Calculated properties

hybrid DFT (HSE06) predicts that Al8NiCo3 (Pm-3m, cubic) has a volume of 14.7 Å³ per atom.

PET-OMat-S (machine-learned potential) predicts that ordered Si0.5Ge0.5 (C2/m, monoclinic) has a mean lattice thermal conductivity at 300 K of 50.82 W/(m K) and a mean lattice thermal conductivity at 300 K with a single isotope of each element of 57.01 W/(m K).

DFT-PBEsol gives Ga3Ni4Mn (R-3m, rhombohedral) a density of states within about 0.2 eV of the Fermi level of 0.535 states/eV per atom, a spin polarisation near the Fermi level of -21.13 %, a shear modulus (Hill average) of 48.56 GPa, a Young's modulus (Hill average) of 133.4 GPa, an elastic constant C11 of 285.9 GPa and an elastic constant C12 of 135.2 GPa.

r2SCAN+SOC gives SrMgAu2Sn2 (P-3m1) an energy of formation of -0.58 eV per atom.

DFT-PBEsol predicts that AgAuPtY (I-4m2, tetragonal) has an elastic constant C13 of 119.4 GPa, an elastic constant C33 of 208.8 GPa, an elastic constant C44 of 63.84 GPa, a Poisson's ratio (Hill average) of 0.353, a longitudinal speed of sound in a polycrystal of 3.806 km/s and a transverse speed of sound in a polycrystal of 1.812 km/s.

OFR2 gives Nb3Ta2Ti (P4/mmm, tetragonal) (ε_[110] = -1.5%, uniaxial) a volume of 17.5 Å³ per atom.

DFT (r2SCAN) gives InK4IBr4 (I4/m, tetragonal) a highest zone-centre vibration of the computed cell of 129.4 cm⁻¹ and an energy of mixing from K4InBr5 and K4InI5 in the I4/m structure of 4.608 meV/atom.

DD-r2SCANH predicts that Rb2SeCl4IBr (I4mm, tetragonal) ([100], [001] shear strain component = +1.5%) has a computed smallest direct gap of 3.556 eV.

DFT (r2SCAN) gives Al3GaIn2N6 (P31m, trigonal) an energy of formation of -0.88 eV per atom.

PET-OMat-S (machine-learned potential) predicts that VTiHfN3 (P3m1, trigonal) (-0.8% (0001) biaxial strain) has an energy relative to the unstrained cell of 1.492 meV/atom and a mean in-plane stress, positive in tension of -2.924 GPa.

DFT (r2SCAN) predicts that HgMg3S2Se2 (Pmm2) has an energy of formation of -1.22 eV per atom.

DFT (r2SCAN) gives Nb2Ta4C3 (P31m, trigonal) a lattice constant a of 5.401 Å, a lattice constant c of 4.954 Å, a density of 12.55 g/cm³ and a mean distance to the nearest neighbour of 2.189 Å.